At the r2SCAN meta-GGA level, a neutral Sb vacancy in BaSrAg2Sb2 in P-3m1 (24-atom cell) (remark: doubtful: the moment doesn't fit the electron count, so bands are partly filled on this k-mesh) shows a net spin magnetic moment per cell of 0.555 Bohr magnetons and a largest on-site spin moment of 0.027 Bohr magnetons. According to r2SCAN meta-GGA, Cu substituting for Al in rhombohedral BiAlO3 in R3c (1 in 8) has a net spin magnetic moment per cell of 1.999 Bohr magnetons and a largest on-site spin moment of 0.976 Bohr magnetons. At the rVV10 level, a Cd-on-Ag substitution (Cd_Ag) in HgAg2O4 in I4_1/a, No. 88 (1 in 8) shows a net spin magnetic moment per cell of 0.999 Bohr magnetons and a largest on-site spin moment of 0.154 Bohr magnetons. At the r²SCAN+D3(BJ)-ATM level, a Ti-on-Ca substitution (Ti_Ca) in Al2CaO4 in P2_1/m, No. 11 (1 in 4) shows a net spin magnetic moment per cell of 2 Bohr magnetons and a largest on-site spin moment of 1.526 Bohr magnetons. According to r2SCAN meta-GGA, a neutral vacant Pd site (Va_Pd) (12-fold site) in Pd5VAs in P4/mmm, No. 123 (28-atom cell) (remark: doubtful) has a net spin magnetic moment per cell of 8.071 Bohr magnetons. According to DFT (PBEsol), a Pb-on-Al substitution (Pb_Al) in Al2B5N7 in C2, No. 5 (1 in 6) has a net spin magnetic moment per cell of 0.980 Bohr magnetons and a largest on-site spin moment of 0.151 Bohr magnetons. At the r²SCAN+rVV10 level, a Te-on-I substitution (Te_I) (next to 2 Ca and 1 Sr) in a sheet of CaSr2I6 (1 in 18) shows a net spin magnetic moment per cell of 1 Bohr magnetons and a largest on-site spin moment of 0.591 Bohr magnetons. According to PBEsol+D3(BJ), a neutral As vacancy (next to 1 B) in Ga2B4As3Sb3 in P3m1 (36-atom cell) (remark: doubtful) has a net spin magnetic moment per cell of 0.999 Bohr magnetons. According to MS1, a neutral P interstitial in GaAl6PAs6 in R3m (42-atom cell) has a net spin magnetic moment per cell of 0.983 Bohr magnetons and a largest on-site spin moment of 0.272 Bohr magnetons. According to mBEEF, a neutral vacant Fr site (Va_Fr) in PbFrCO3F in P-6m2, No. 187 (28-atom cell) has a net spin magnetic moment per cell of 0.999 Bohr magnetons and a largest on-site spin moment of 0.141 Bohr magnetons. At the DFT (PBEsol) level, an Au-on-Cd substitution (Au_Cd) in chalcopyrite CdSiAs2 (1 in 10) (remark: doubtful) shows a net spin magnetic moment per cell of 0.294 Bohr magnetons and a largest on-site spin moment of 0.039 Bohr magnetons. At the r2SCAN meta-GGA level, a P-on-O substitution (P_O) (site 3 of 5) in CrMgO4 in C2/m, No. 12 (1 in 32) shows a net spin magnetic moment per cell of 3 Bohr magnetons and a largest on-site spin moment of 0.816 Bohr magnetons. At the MS-B86bl level, a Bi-on-Se substitution (Bi_Se) (next to 4 Zn) in Zn3HgSe2Te2 in P3m1, No. 156 (1 in 8) (remark: doubtful: the moment doesn't fit the electron count, so bands are partly filled on this k-mesh) shows a net spin magnetic moment per cell of 0.519 Bohr magnetons and a largest on-site spin moment of 0.080 Bohr magnetons. At the vdW-DF-cx level, Au substituting for Mn (site 2 of 3) in Mn3WO6 in R3 (1 in 12) shows a net spin magnetic moment per cell of 16 Bohr magnetons and a largest on-site spin moment of 4.415 Bohr magnetons. According to WC, Fe substituting for Mg in wurtzite MgTe in P63mc (1 in 24) has a net spin magnetic moment per cell of 4 Bohr magnetons and a largest on-site spin moment of 3.377 Bohr magnetons. At the r2SCAN meta-GGA level, a neutral vacant N site (Va_N) (site 2 of 6) in Al3Ga2ScN6 in P3m1, No. 156 (36-atom cell) shows a net spin magnetic moment per cell of 1 Bohr magnetons and a largest on-site spin moment of 0.099 Bohr magnetons. According to WC, a Sb-on-vanadium substitution (Sb_V) in VCs2Br6 in Fm-3m, No. 225 (1 in 4) has a net spin magnetic moment per cell of 4 Bohr magnetons and a largest on-site spin moment of 1.387 Bohr magnetons. According to r2SCAN meta-GGA, the neutral O interstitial (O_i) in AgFr2SbCl6 in Fm-3m, No. 225 (30-atom cell) has a net spin magnetic moment per cell of 2 Bohr magnetons. At the r²SCAN+rVV10 level, a Cl-on-Mg substitution (Cl_Mg) in MgC2 in P4_2/mnm, No. 136 (1 in 16) shows a net spin magnetic moment per cell of 1 Bohr magnetons and a largest on-site spin moment of 0.304 Bohr magnetons. According to DFT-LDA, a Ta-on-Te substitution (Ta_Te) in β-TeO3 (12.5% Ta) (remark: doubtful) has a net spin magnetic moment per cell of 0.189 Bohr magnetons and a largest on-site spin moment of 0.006 Bohr magnetons. At the DFT (PBEsol) level, a vanadium-on-Mo substitution (site 1 of 2) in Mo2AlLiO8 in P-1, No. 2 (1 in 8) shows a net spin magnetic moment per cell of 1 Bohr magnetons and a largest on-site spin moment of 0.378 Bohr magnetons. At the DFT (PBEsol) level, an Au-on-Cd substitution (Au_Cd) (site 5 of 5) in ZnCd5Se5Te in Pmm2, No. 25 (1 in 10) (remark: doubtful) shows a net spin magnetic moment per cell of 0.392 Bohr magnetons and a largest on-site spin moment of 0.093 Bohr magnetons. At the r²SCAN+rVV10 level, a Cu-on-Ni substitution (Cu_Ni) in RhNiF6 in R-3, No. 148 (1 in 4) shows a net spin magnetic moment per cell of 11 Bohr magnetons and a largest on-site spin moment of 1.830 Bohr magnetons. According to r²SCAN+rVV10, a neutral vacant vanadium site (Va_V) in VNiNa2F7 in Imma, No. 74 (44-atom cell) (remark: not the ground state) has a net spin magnetic moment per cell of 11 Bohr magnetons and a largest on-site spin moment of 1.669 Bohr magnetons.